Simulation summary

Pb2AlNbO6 (space group Fm-3m); PBEsol; bulk modulus B: 185 GPa
Ag<sub>2</sub>GeMnS<sub>4</sub> (space group #82); HISS; net spin moment: 0.00 μB/atom